Simulation summary

## MgPd$_{2}$Ag in P4/mmm, Ag$_{Mg}^{0}$, 32-atom supercell, elemental reference states
PET-OMAD-S (machine-learned potential) results
formation energy: 1.70 eV

## YRh$_{4}$Si$_{2}$ in P4$_{2}$/mnm, Sb$_{Si}$, 1 of 8 replaced
r2SCAN results
substitution energy: 1.29 eV

## antiperovskite Rb$_{3}$AuO, H$_{i}^{0}$, 40-atom supercell, elemental reference states
PBEsol results
remark: doubtful
formation energy: 0.68 eV

## (100)-oriented ZrSbSe surface in Immm, 7.5 Å thick
PBEsol results
mean distance to the nearest neighbour: 2.662 Å
distance between the film's outermost nuclei: 6.336 Å
shortest distance between two atoms: 2.485 Å